Computed values

orthorhombic Ca6PdAu5 (#65) / DFT (r2SCAN) / mean Bader charge on calcium atoms 1.38 e / mean Bader charge on palladium atoms -1.32 e / mean Bader charge on gold atoms -1.39 e
monoclinic Ba6PdAg3 (#14) / DFT (r2SCAN) / mean Bader charge on barium atoms 1.02 e / mean Bader charge on palladium atoms -1.68 e / mean Bader charge on silver atoms -1.47 e
monoclinic C7H3AgN2O6 (#14) / r2SCAN+rVV10 / mean Bader charge on silver atoms 0.73 e / mean Bader charge on carbon atoms 0.34 e / mean Bader charge on oxygen atoms -0.73 e / mean Bader charge on nitrogen atoms 0.38 e / mean Bader charge on hydrogen atoms 0.17 e
cubic SrIr4Bi12 (#204) / r2SCAN+rVV10 / mean Bader charge on strontium atoms 1.38 e / mean Bader charge on iridium atoms -0.85 e / mean Bader charge on bismuth atoms 0.17 e